| compound | space group | system | theory | result |
|---|---|---|---|---|
| WRu2Pt | Amm2, no. 38 | -2% (001) biaxial strain | r²SCAN | D(E) averaged from about 0.2 eV below to about 0.2 eV above E_F 0.681 states/eV per atom; strain energy 18.65 meV per atom; average in-plane stress (tensile positive) -10.60 GPa |
| Ga5N2PSb2 | R3m, no. 160 | external pressure of 10 GPa | r²SCAN | D(E) averaged from about 0.2 eV below to about 0.2 eV above E_F 0.237 states/eV per atom |